## wurtzite-derived ZnSiN<sub>2</sub>
r2SCAN meta-GGA results
effective mass of electrons: 0.34 m_0

## AlGa<sub>3</sub>N<sub>4</sub> (#6), ε<sub>biax</sub> = -2% in the (001) plane
RPBE results
effective mass of electrons: 0.22 m_0

## PbBr2 (P42/mnm), +1% biaxial strain in the (001) plane, other dimensions held
DFT (PBE) results
effective mass of electrons: 0.32 m_0

## Al<sub>2</sub>GaIn<sub>4</sub>P<sub>7</sub> (#160), -3% [0001] uniaxial strain
DFT (PBE) results
effective mass of electrons: 0.16 m_0

## SnBaO<sub>2</sub> (#28)
rev-vdW-DF2 results
effective mass of electrons: 0.41 m_0

## MoWO<sub>6</sub> (#4)
DFT (PBEsol) results
remark: doubtful
effective mass of electrons: 0.50 m_0

## NaK<sub>5</sub>Se<sub>3</sub> (#189)
r2SCAN meta-GGA results
effective mass of electrons: 0.30 m_0

## NaAgLi2H8N4 (C2), +2.4% uniaxial strain along [001]
vdW-DF2 results
effective mass of electrons: 0.56 m_0

## cubic SnCsBr<sub>3</sub>
DFT (PBEsol) results
effective mass of electrons: 0.09 m_0

## YScB2O6 (R-3), +3% biaxial strain in the (0001) plane, other dimensions held
DFT-LDA results
effective mass of electrons: 1.50 m_0

## AlGa<sub>2</sub>InAs<sub>4</sub> (#6)
DFT-LDA results
effective mass of electrons: 0.04 m_0

## Ge<sub>2</sub>HfSnO<sub>6</sub> (#123)
DFT (PBE) results
effective mass of electrons: 0.30 m_0